Q: What does GGA-PBE give for SrMgS$_{2}$ (R$\bar{3}$m)?
A: The bulk modulus is 59 GPa.

Task: estimate the PET-MAD-S 1.6 (machine-learned potential) result for ordered CsCl$_{0.25}$Br$_{0.75}$ (Cmmm).
Answer: bulk modulus 14 GPa

Task: estimate the SevenNet-l3i5+D3(BJ) (machine-learned potential) result for Sc4AlN5 (I4/mmm).
Answer: bulk modulus 220 GPa

Task: estimate the PET-MAD-S 1.6 (machine-learned potential) result for In$_{2}$BAl$_{2}$As$_{5}$ (R3m).
Answer: bulk modulus 67 GPa

Task: estimate the MACE-MPA-0 (machine-learned potential) result for Mg$_{2}$Mn$_{3}$AlSe$_{8}$ (R$\bar{3}$m).
Answer: bulk modulus 59 GPa

Q: What does MACE-MPA-0 (machine-learned potential) give for cubic AgF$_{3}$Mn (Pm$\bar{3}$m, #221) (remark: not the ground state)?
A: The bulk modulus is 75 GPa.

Q: What does GGA-PBEsol give for cubic Cs$_{2}$ZrI$_{6}$?
A: The bulk modulus is 11 GPa.

Task: estimate the PET-OMAD-S (machine-learned potential) result for ordered Sc$_{0.25}$Ga$_{0.5}$Al$_{0.25}$N (P3m1).
Answer: bulk modulus 172 GPa

Q: What does PET-OMAD-S (machine-learned potential) give for TiNbCN (P4/mmm)?
A: The bulk modulus is 275 GPa.

Q: What does GGA-PBE give for KScNb$_{2}$O$_{6}$ (P4/mmm)?
A: The bulk modulus is 180 GPa.

Q: What does PET-OMat-S (machine-learned potential) give for V$_{2}$RuNiSi$_{2}$ (R3m)?
A: The bulk modulus is 162 GPa.

Task: estimate the PET-OMat-S (machine-learned potential) result for PbCdSnTe3 (Cm).
Answer: bulk modulus 22 GPa

Q: What does GGA-PBE give for face-centered cubic Au?
A: The bulk modulus is 130 GPa.
Measurements on Au (Fm-3m) find a bulk modulus of 166 GPa (approximate).

Task: estimate the MACE-MPA-0 (machine-learned potential) result for MnFe2Co (Pmmm).
Answer: bulk modulus 165 GPa

Q: What does MACE-MPA-0+D3(BJ) (machine-learned potential) give for ordered InP$_{0.2}$As$_{0.4}$Sb$_{0.4}$ (Imm2)?
A: The bulk modulus is 51 GPa.

Q: What does PET-OMat-S (machine-learned potential) give for Hf$_{2}$ZrCN$_{2}$ (C2/m) (C2/m order)?
A: The bulk modulus is 238 GPa.

Q: What does r²SCAN give for NbRu (P4/mmm)?
A: The bulk modulus is 251 GPa.

Task: estimate the PBE+D3 result for trigonal Se (P3$_{2}$21).
Answer: bulk modulus 20 GPa
As measured, it has a bulk modulus of 7.9 GPa (hexagonal, piston displacement).

Q: What does r²SCAN give for fcc Ru?
A: The bulk modulus is 335 GPa.
When Ru (P63/mmc) is measured, the bulk modulus is 320.8 GPa (300 K).

Q: What does MACE-MPA-0 (machine-learned potential) give for RuNi$_{2}$Co$_{3}$ (P3m1)?
A: The bulk modulus is 205 GPa.

Task: estimate the GGA-PBE result for ordered Cs$_{0.5}$Li$_{1.5}$S (P$\bar{3}$m1).
Answer: bulk modulus 7 GPa

Q: What does vdW-DF-cx give for 1T-SnSSe?
A: The bulk modulus is 35 GPa.

Task: estimate the GGA-PBEsol result for Fe (Fm$\bar{3}$m) (remark: doubtful).
Answer: bulk modulus 317 GPa
Experiment gives Fe (bcc, Im-3m) a bulk modulus of 168.3 GPa.

Q: What does MACE-MPA-0 (machine-learned potential) give for TlLi2CuO2 (I4mm)?
A: The bulk modulus is 54 GPa.